Calculated properties

DFT-r2SCAN run on InGaZnO₄ in a low-density amorphous state at 5.53 g/cm³, O atom (neighbours In at 2.15 Å (which has 4 O), In at 2.16 Å (6 O), Zn at 2.27 Å (5 O), In at 2.29 Å (5 O); 3.55 Å from the defect) at an O vacancy holding one H (charge 0; as H on metal; the missing O was bonded to 2 In and 1 Ga; nearest metals Ga at 1.7 Å, In at 2.6 Å, Ga at 2.9 Å, Zn at 3.2 Å and Ga at 3.5 Å) (remark: not checked against measurements; a learned potential made the glass; it may ionize in a larger cell; this form is never the stable one in HSE06) finished: ¹⁷O isotropic hyperfine coupling constant = -77.0 MHz, ¹⁷O hyperfine principal value (smallest in magnitude) = -68.0 MHz, intermediate-magnitude ¹⁷O A-tensor principal component = -69.0 MHz, ¹⁷O hyperfine principal value (largest in magnitude) = -93.0 MHz